Simulation summary

Task: estimate the r2SCAN result for the (11-20) surface of NiAuBi2 (space group P-3m1) (spin-unpolarized).
Answer: surface energy γ 0.7 J/m^2

Task: estimate the r2SCAN+rVV10 result for the (01-12) surface of BiZr2O2 (space group P-3m1) (remark: perhaps lowered by a distortion).
Answer: surface energy γ 0.9 J/m^2